KBaSr$_3$MgSbTe$_4$ [P4/nmm, no. 129], temperature: 300 | Boltzmann equation in PET-MAD, on a structure that the potential relaxed and DFT didn't | share of the lattice thermal conductivity that is tunnelling between modes at 300 K by the Boltzmann equation in a learned potential: 4.62 % | share of the heat-carrying phonons' scattering that is by four-phonon collisions at 300 K by the Boltzmann equation in a learned potential: 12.7 % | free path beyond which half of the heat is carried at 300 K by the Boltzmann equation in a learned potential: 24.4 nm | lattice thermal conductivity along a at 300 K by the Boltzmann equation in a learned potential: 4.96 W/(m K) | lattice thermal conductivity along b at 300 K by the Boltzmann equation in a learned potential: 4.96 W/(m K) | lattice thermal conductivity along c at 300 K by the Boltzmann equation in a learned potential: 2.13 W/(m K)
YHSe [P$\bar{6}$m2, no. 187], temperature: 300, grain: 20 | Boltzmann equation in PET-MAD, on a structure that the potential relaxed and DFT didn't | share of the lattice thermal conductivity that is tunnelling between modes at 300 K by the Boltzmann equation in a learned potential: 0.15 % | share of the heat-carrying phonons' scattering that is by four-phonon collisions at 300 K by the Boltzmann equation in a learned potential: 12.5 % | free path beyond which half of the heat is carried at 300 K by the Boltzmann equation in a learned potential: 38.4 nm | lattice thermal conductivity along a at 300 K by the Boltzmann equation in a learned potential: 17.23 W/(m K) | lattice thermal conductivity along b at 300 K by the Boltzmann equation in a learned potential: 17.23 W/(m K) | lattice thermal conductivity along c at 300 K by the Boltzmann equation in a learned potential: 21.25 W/(m K)
MgCo2O4 [Fd-3m], temperature: 300 | Boltzmann equation in PET-MAD, on a structure that the potential relaxed and DFT didn't | share of the lattice thermal conductivity that is tunnelling between modes at 300 K by the Boltzmann equation in a learned potential: 1.49 % | share of the heat-carrying phonons' scattering that is by four-phonon collisions at 300 K by the Boltzmann equation in a learned potential: 1.9 % | free path beyond which half of the heat is carried at 300 K by the Boltzmann equation in a learned potential: 202.3 nm | lattice thermal conductivity along a at 300 K by the Boltzmann equation in a learned potential: 73.74 W/(m K) | lattice thermal conductivity along b at 300 K by the Boltzmann equation in a learned potential: 73.74 W/(m K) | lattice thermal conductivity along c at 300 K by the Boltzmann equation in a learned potential: 73.74 W/(m K)
LaCuO$_2$ [R$\bar{3}$m, no. 166], temperature: 300 | Boltzmann equation in PET-MAD, on a structure that the potential relaxed and DFT didn't | share of the lattice thermal conductivity that is tunnelling between modes at 300 K by the Boltzmann equation in a learned potential: 0.84 % | share of the heat-carrying phonons' scattering that is by four-phonon collisions at 300 K by the Boltzmann equation in a learned potential: 19.0 % | free path beyond which half of the heat is carried at 300 K by the Boltzmann equation in a learned potential: 168.8 nm | lattice thermal conductivity along a at 300 K by the Boltzmann equation in a learned potential: 14.15 W/(m K) | lattice thermal conductivity along b at 300 K by the Boltzmann equation in a learned potential: 14.15 W/(m K) | lattice thermal conductivity along c at 300 K by the Boltzmann equation in a learned potential: 16.04 W/(m K)
InNbMoTe$_4$ [Pbcm, no. 57], temperature: 300 | Boltzmann equation in PET-MAD, on a structure that the potential relaxed and DFT didn't | share of the lattice thermal conductivity that is tunnelling between modes at 300 K by the Boltzmann equation in a learned potential: 6.71 % | share of the heat-carrying phonons' scattering that is by four-phonon collisions at 300 K by the Boltzmann equation in a learned potential: 10.9 % | free path beyond which half of the heat is carried at 300 K by the Boltzmann equation in a learned potential: 14.4 nm | lattice thermal conductivity along a at 300 K by the Boltzmann equation in a learned potential: 2.47 W/(m K) | lattice thermal conductivity along b at 300 K by the Boltzmann equation in a learned potential: 0.37 W/(m K) | lattice thermal conductivity along c at 300 K by the Boltzmann equation in a learned potential: 2.08 W/(m K)
SiO$_2$ [P3$_2$21, no. 154], temperature: 300 | Boltzmann equation in PET-MAD, on a structure that the potential relaxed and DFT didn't | share of the lattice thermal conductivity that is tunnelling between modes at 300 K by the Boltzmann equation in a learned potential: 5.19 % | share of the heat-carrying phonons' scattering that is by four-phonon collisions at 300 K by the Boltzmann equation in a learned potential: 15.6 % | free path beyond which half of the heat is carried at 300 K by the Boltzmann equation in a learned potential: 10.6 nm | lattice thermal conductivity along a at 300 K by the Boltzmann equation in a learned potential: 5.02 W/(m K) | lattice thermal conductivity along b at 300 K by the Boltzmann equation in a learned potential: 5.02 W/(m K) | lattice thermal conductivity along c at 300 K by the Boltzmann equation in a learned potential: 10.36 W/(m K) [measured: SiO2 (quartz, P3121): thermal conductivity = 6.69 W/(m K) (single crystal, in the basal plane, approximate value), thermal conductivity = 10 W/(m K) (single crystal, along c, 300 K)]
MnHfSiO$_6$ [P312, no. 149], temperature: 300 | Boltzmann equation in PET-OMat, on a structure that the potential relaxed and DFT didn't | share of the lattice thermal conductivity that is tunnelling between modes at 300 K by the Boltzmann equation in a learned potential: 1.80 % | share of the heat-carrying phonons' scattering that is by four-phonon collisions at 300 K by the Boltzmann equation in a learned potential: 3.4 % | free path beyond which half of the heat is carried at 300 K by the Boltzmann equation in a learned potential: 62.9 nm | lattice thermal conductivity along a at 300 K by the Boltzmann equation in a learned potential: 15.25 W/(m K) | lattice thermal conductivity along b at 300 K by the Boltzmann equation in a learned potential: 15.25 W/(m K) | lattice thermal conductivity along c at 300 K by the Boltzmann equation in a learned potential: 13.77 W/(m K)
Na$_7$BiMg$_2$HgTeO$_{12}$ [P2, no. 3], temperature: 300 | Boltzmann equation in PET-MAD, on a structure that the potential relaxed and DFT didn't | share of the lattice thermal conductivity that is tunnelling between modes at 300 K by the Boltzmann equation in a learned potential: 23.72 % | share of the heat-carrying phonons' scattering that is by four-phonon collisions at 300 K by the Boltzmann equation in a learned potential: 10.7 % | free path beyond which half of the heat is carried at 300 K by the Boltzmann equation in a learned potential: 12.9 nm | lattice thermal conductivity along a at 300 K by the Boltzmann equation in a learned potential: 2.30 W/(m K) | lattice thermal conductivity along b at 300 K by the Boltzmann equation in a learned potential: 1.56 W/(m K) | lattice thermal conductivity along c at 300 K by the Boltzmann equation in a learned potential: 1.70 W/(m K)
YTaO4 [P2/c], temperature: 300 | Boltzmann equation in PET-MAD, on a structure that the potential relaxed and DFT didn't | share of the lattice thermal conductivity that is tunnelling between modes at 300 K by the Boltzmann equation in a learned potential: 4.85 % | share of the heat-carrying phonons' scattering that is by four-phonon collisions at 300 K by the Boltzmann equation in a learned potential: 3.3 % | free path beyond which half of the heat is carried at 300 K by the Boltzmann equation in a learned potential: 25.1 nm | lattice thermal conductivity along a at 300 K by the Boltzmann equation in a learned potential: 7.57 W/(m K) | lattice thermal conductivity along b at 300 K by the Boltzmann equation in a learned potential: 4.83 W/(m K) | lattice thermal conductivity along c at 300 K by the Boltzmann equation in a learned potential: 8.44 W/(m K)
beta-Ba$_2$TiO$_4$, temperature: 300 | Boltzmann equation in PET-MAD, on a structure that the potential relaxed and DFT didn't | share of the lattice thermal conductivity that is tunnelling between modes at 300 K by the Boltzmann equation in a learned potential: 32.67 % | share of the heat-carrying phonons' scattering that is by four-phonon collisions at 300 K by the Boltzmann equation in a learned potential: 12.3 % | free path beyond which half of the heat is carried at 300 K by the Boltzmann equation in a learned potential: 8.4 nm | lattice thermal conductivity along a at 300 K by the Boltzmann equation in a learned potential: 1.09 W/(m K) | lattice thermal conductivity along b at 300 K by the Boltzmann equation in a learned potential: 1.43 W/(m K) | lattice thermal conductivity along c at 300 K by the Boltzmann equation in a learned potential: 1.07 W/(m K)
Cs$_5$AlO$_4$ [P2$_1$/c, no. 14], temperature: 300 | Boltzmann equation in PET-MAD, on a structure that the potential relaxed and DFT didn't | share of the lattice thermal conductivity that is tunnelling between modes at 300 K by the Boltzmann equation in a learned potential: 60.79 % | share of the heat-carrying phonons' scattering that is by four-phonon collisions at 300 K by the Boltzmann equation in a learned potential: 14.9 % | free path beyond which half of the heat is carried at 300 K by the Boltzmann equation in a learned potential: 1.1 nm | lattice thermal conductivity along a at 300 K by the Boltzmann equation in a learned potential: 0.30 W/(m K) | lattice thermal conductivity along b at 300 K by the Boltzmann equation in a learned potential: 0.42 W/(m K) | lattice thermal conductivity along c at 300 K by the Boltzmann equation in a learned potential: 0.34 W/(m K)
Na$_2$PbNiO$_4$ [C2/c, no. 15], temperature: 300 | Boltzmann equation in PET-OMat, on a structure that the potential relaxed and DFT didn't | share of the lattice thermal conductivity that is tunnelling between modes at 300 K by the Boltzmann equation in a learned potential: 17.13 % | share of the heat-carrying phonons' scattering that is by four-phonon collisions at 300 K by the Boltzmann equation in a learned potential: 4.3 % | free path beyond which half of the heat is carried at 300 K by the Boltzmann equation in a learned potential: 67.7 nm | lattice thermal conductivity along a at 300 K by the Boltzmann equation in a learned potential: 2.92 W/(m K) | lattice thermal conductivity along b at 300 K by the Boltzmann equation in a learned potential: 3.28 W/(m K) | lattice thermal conductivity along c at 300 K by the Boltzmann equation in a learned potential: 2.97 W/(m K)